r2SCAN ΔSCF on r2SCAN+rVV10 geometries predicts that a surface Ru atom (bonded to 9 Ru, and to N of the adsorbate; 0.1 Å above the adsorbate-free surface's top heavy atom; one of 3 alike) beside intact adsorbed SiH(NMe2)3 on bare Ru(0001) (coverage 0.99 per nm²) (remark: its lab check passed, but had no case like this; at best metastable, as a reacted form is lower) has a core-level Ru 3d5/2 binding energy (from the Fermi level, calibrated to one measured line) of 279.82 eV, a core-level Ru 3d5/2 binding-energy shift (relative to the substrate's own line) of -0.18 eV, an initial-state part of the Ru 3d5/2 shift (relative to the substrate's own line) of -0.15 eV and a final-state (screening) part of the Ru 3d5/2 shift (relative to the substrate's own line) of -0.03 eV.